{"compound": "PtRhW", "space_group": "I4mm, #107", "system": "(110) facet, film thickness 7.8 Å", "method": "DFT (r2SCAN)", "density of states within about 0.2 eV of the Fermi level [states/eV per atom]": 0.893}
{"compound": "Mo2TaTi", "space_group": "P4mm, #99", "system": "(110) facet, film thickness 6.7 Å", "method": "HISS", "density of states within about 0.2 eV of the Fermi level [states/eV per atom]": 0.842}